Crystal & Space group & Method & Result \\
\hline
triclinic Fr1 S5 Si1 Ta1 & P$\bar{1}$ & r2SCAN+SOC & r2SCAN-calculated gap including spin-orbit effects 1.17 eV \\
orthorhombic Ba2 H8 O8 Pt1 & Pbca & r2SCAN+SOC & valence-band spin-splitting energy 0.00 meV; linear-in-k valence-band spin-splitting parameter 0.00 eV Å; spin splitting of the conduction band 0.00 meV; conduction-band spin-splitting coefficient α 0.00 eV Å \\
trigonal Ba3 O2 S1 & P$\bar{3}$m1 & DFT-r2SCAN & B/G 2.06; longitudinal wave velocity 4.35 km s⁻¹; transverse wave speed c$_T$ 2.36 km s⁻¹; mean sound speed 2.64 km s⁻¹; T$_{Debye}$ 269 K; amorphous limit of the lattice thermal conductivity 0.60 W/m·K \\
monoclinic Na2 S1 Se2 Zr1 & C2/m & DFT-r2SCAN & conduction-band effective mass 0.73 m0 \\
SrLa3Au2 & Pmc21 & DFT-r2SCAN & first-neighbor distance r(La–Au) 3.03 Å; first-neighbor distance r(Sr–Au) 3.17 Å \\
hexagonal Bi1 Cu1 Sr1 & P6$_3$/mmc & r2SCAN+rVV10 & Re(ε) at 633 nm 27; optical dielectric constant (imaginary part, 633 nm) 26 \\
hexagonal In1 N2 Ti4 Zn1 & P$\bar{6}$m2 & DFT-r2SCAN & unscreened Drude plasma energy 2.43 eV; lowest principal unscreened plasma frequency 1.97 eV; energy of the lowest plasmon mode 14.69 eV; absorptance averaged over the solar spectrum in the opaque limit 44 %; visible light transmittance of a 10 nm film 22 %; width of the energy range where the principal components of Re ε differ in sign 0.00 eV \\
monoclinic Hf1 Te4 Ti2 & C2/m & r2SCAN+rVV10 & centroid of the occupied Te 5p PDOS (E$_F$ = 0) -3.81 eV \\
monoclinic Al2 Au2 Ba1 & C2/c & DFT-r2SCAN & reflectivity (450 nm) 47 %; reflectivity (550 nm) 52 %; reflectivity (633 nm) 54 %; reflectivity (650 nm) 55 % \\
C12H6Li2O4 & P21/c & r2SCAN+rVV10 & first-order pressure coefficient of the electronic gap -62.8 meV/GPa; calculated band gap volume deformation potential 1.25 eV; calculated volume deformation potential of the minimum direct band gap 0.73 eV; bulk modulus −V(∂P/∂V) 20.0 GPa \\
CrCo2Pt3 & Cmmm & DFT-r2SCAN & E$_f$ -0.22 eV/atom \\
Ba3Sr2InAl5 & P-6m2 & DFT-r2SCAN & ρλ figure of merit along the worst transport axis 45.9 ×10⁻¹⁶ Ω m² \\